{"compound": "Cl* on N/Ti-terminated TiN(100)", "method": "rev-vdW-DF2", "shortest bond from adsorbate Cl to surface Ti [Å]": 2.36}
{"compound": "SnCl4 adsorbed on bare TiSi2(001), Strukturbericht type C54", "system": "adsorbed as the whole molecule, 0.64 per square nanometre", "method": "rev-vdW-DF2", "remark": "partly dissociated, with a bond stretched by over 18%; the thin slab distorts; the surface is metastable, as it has a lower form; at best metastable, as a reacted form is lower in r2SCAN+rVV10", "shortest bond from adsorbate Cl to surface Ti [Å]": 2.37}